Computed values

| formula | case | method | remark | ¹⁷O quadrupolar coupling constant C_Q [MHz] |
|---|---|---|---|---|
| amorphous InGaZnO4 | O atom (bonded to 1 In and 2 Ga at 1.81 to 2.38 Å), defect-free, quenched sample 2 | HSE06 on r²SCAN geometries | such values missed their lab check; a learned potential made the glass | 5.39 |